crystal  symmetry  system  method  remark  result
InAg5Au6  -  (001) surface slab, approximately 12 Å in thickness, {110}-oriented in the parent tetragonal frame, mercury in place of the outermost gold  SG4  doubtful  average DOS within approximately ±0.2 eV of the Fermi level 0.296 states/eV per atom
orthorhombic Rh3Sr2Sb4  Fmmm  -  r²SCAN+SOC  -  average DOS within approximately ±0.2 eV of the Fermi level 0.582 states/eV per atom
tetragonal CoZrGe  P4/nmm  (100)-oriented surface, 7.6 Å slab  WC  -  average DOS within approximately ±0.2 eV of the Fermi level 0.762 states/eV per atom
rhombohedral AlZn8Pt6  R-3  (0001)-oriented surface, 10.3 Å slab  r2SCAN  -  average DOS within approximately ±0.2 eV of the Fermi level 0.384 states/eV per atom
orthorhombic NiRu4  Immm  (001)-oriented surface, 19.6 Å slab  r2SCAN  -  average DOS within approximately ±0.2 eV of the Fermi level 0.979 states/eV per atom
tetragonal Al4Ga4Mg5  I4/m  (100)-oriented surface, 7.7 Å slab  LDA  doubtful  average DOS within approximately ±0.2 eV of the Fermi level 0.360 states/eV per atom
Ti5TaCo6  Cmmm  (010) surface, 18.8 Å film  PBEsol  -  average DOS within approximately ±0.2 eV of the Fermi level 1.085 states/eV per atom; spin polarisation of the electronic states near the Fermi level 10.72 %; largest local magnetic moment (spin contribution) 0.797 Bohr magnetons
MoCoGe  Pnma  (001) surface, 10.4 Å film  r2SCAN  -  average DOS within approximately ±0.2 eV of the Fermi level 0.853 states/eV per atom
Zr2NiAsP  P63/mmc  -  r²SCAN+rVV10  -  average DOS within approximately ±0.2 eV of the Fermi level 0.185 states/eV per atom
trigonal Ga2SrSi2  P-3m1  -  HSE06  -  average DOS within approximately ±0.2 eV of the Fermi level 0.100 states/eV per atom
tetragonal Y2MgS3  I4/mmm  (110)-oriented surface, 10.7 Å slab  LDA  -  average DOS within approximately ±0.2 eV of the Fermi level 0.375 states/eV per atom
tetragonal Pd4RuSc5  P4/mmm  -  vdW-DF-C09  -  average DOS within approximately ±0.2 eV of the Fermi level 0.521 states/eV per atom